{"compound": "Y₂IrSi₂", "system": "(100)-oriented film, thickness t ≈ 13 Å (ordered-cell indices), La substitution at the outermost Y sites", "method": "hybrid DFT (HSE06)", "calculated band gap E_g [eV]": 0.00}
{"compound": "TaPt3Ni", "space_group": "C2/c", "system": "(110) surface, 8.5 Å film", "method": "hybrid DFT (HSE06)", "calculated band gap E_g [eV]": 0.00}